Calculated properties

TPSS predicts that SnAg2Au3 in C2/m, monoclinic ((001) in-plane biaxial strain of +2.4%) has a density of states N(E) averaged over approximately E_F ± 0.2 eV of 0.263 states/eV per atom.
DFT (r2SCAN) gives Ga4CoTh in Cmcm, orthorhombic ([001] axis strained uniaxially by -3%) a volume of 17.5 A^3/atom.
DFT (LDA) predicts that hexagonal CdSe (under +2.25% shear between [11-20] and [1-100]) has a mean nearest-neighbour (NN) spacing of 2.594 Å, a shortest center-to-vertex distance in the Cd coordination polyhedron of 2.594 Å and a d_max from Cd to its first coordination shell of 2.601 Å.
SCAN gives MgZn3Se4 in Cm a calculated band gap of 2.06 eV.
MACE-MPA-0+D3(BJ) (machine-learned potential) predicts that a 2D slab of NbCoS4 (+1% uniaxial strain along the shortest lattice vector) has an E_strained − E_unstrained of 1.029 meV/atom and a uniaxial stress (tension positive) of 1.121 N/m.
DFT (LDA) predicts that Pt3Mn in Pm-3m, cubic (in the unit cell of MnCo3) has a density of states N(E) averaged over approximately E_F ± 0.2 eV of 1.044 states/eV per atom and a maximum atom-resolved spin moment of 0.000 μ_B. When unstrained Pt3Mn (Cu3Au type, Pm-3m) is measured, the ordered moment is 3.6 μB (for Mn, 77 K, neutron diffraction and magnetization).
PET-OMat-S (machine-learned potential) predicts that CuFeLa4O8 in Cmmm, orthorhombic ((010) in-plane biaxial strain of +0.8%) has a volume of 14.9 A^3/atom.
PBEsol+U gives LiCuS in F-43m (at 8 GPa) a volume of 12.8 A^3/atom.
PBE+D3(BJ) predicts that TaWS4 in P-3m1, trigonal has a B_0 of 62 GPa.
PET-OMAD-S (machine-learned potential) predicts that SrZrPd2Bi2 in R3m (-1% uniaxial strain along [1-100]) has a volume of 24.7 A^3/atom.
DFT-PBE gives CuO in Fm-3m, cubic (in the unit cell of NiO) a calculated band gap of 0.00 eV.
DFT-PBE predicts that Nb2CSi in R-3m has a density of states N(E) averaged over approximately E_F ± 0.2 eV of 0.661 states/eV per atom and a mean carrier speed at the Fermi energy of 4.993 10⁵ m/s.